r²SCAN+rVV10 gives wurtzite AlN co-doped with Zn (8.33% of cation sites) and Ti (8.33% of cation sites) ((0001)-oriented film at 0% biaxial strain, single Al40Zn4Ti4N48 special quasirandom structure) a mean q_B(Ti) of 2.04 e.